PBEsol predicts that Si: silicon with 1 N and 2 S added, and 4 Si removed, in charge state +1, structure 9a4895 has an energy change from the start of -1.43 eV.